Ba2N2C2S2ICl (Pm); optB88-vdW; atomic volume: 25 Å³/atom
ilmenite NiTiO₃; PBEsol (remark: not the ground state); highest spin magnetic moment among all atomic sites: 1.478 μ_B; vs measured: ordered moment 2.2 μB (trigonal, for Ni, 4.2 K)
ordered Si₀.₇₅Ge₀.₂₅O₂ (No. 5); HSE06+D3(BJ); theoretical band-gap energy: 6.8 eV
Ga2TeS, sheet; PBE+D3 (remark: doubtful); EA: 4.5 eV
ordered AlTe₀.₅Se₀.₅ (No. 160), atomically thin sheet, 3 layers thick; PBE+D3(BJ); reciprocal of the direction-averaged inverse hole effective mass: 2.814 m₀
ordered Si₀.₅Ge₀.₁₂₅Sn₀.₃₇₅ (No. 3), neutral Si monovacancy (V_Si) (site 2 of 3), 32 atoms per supercell; r2SCAN; average nearest-neighbor outward relaxation at the defect site: -0.284 angstrom; maximum atomic displacement in the host lattice: 0.637 angstrom
Pt₅PdSi₃ (100) (No. 5), t_film = 18.4 Å; PBE; theoretical band-gap energy: 0.0 eV
γ-GaSe (No. 160), atomically thin sheet, thickness 1 layer; r2SCAN+D3(BJ); EA: 3.5 eV; vs measured: GaSe (phase not stated): electron affinity 3.35 eV
TaNbN (P4/nmm), (100) surface, 4.7 Å film; r2SCAN; mean density of states in a window of roughly ±0.2 eV centred on EF: 0.694 states/eV per atom
TiPdSi₂ (010) (No. 26), t_film = 9.5 Å; PBEsol; mean density of states in a window of roughly ±0.2 eV centred on EF: 0.552 states/eV per atom
PtCoOSe (112̄0) (No. 160), t_film = 4.6 Å; CHGNet 0.3.0 (machine-learned potential); surface energy σ: 0.4 J/m2
ordered CdS₀.₆Se₀.₄ (112̄0) (No. 160), t_film = 4.3 Å; revPBE+D3 (remark: doubtful: it includes the strain energy of another functional's geometry); surface energy σ: 0.5 J/m2